Calculated properties

| compound | symmetry | system | experiment | theory | calculated bandgap energy [eV] |
|---|---|---|---|---|---|
| orthorhombic TiSi (titanium silicide) | Cmmm, No. 65 | (010) facet, 14.6 Å film | bulk TiSi (Pnma): band gap = 0 eV (metallic, no gap) | WC | 0.00 |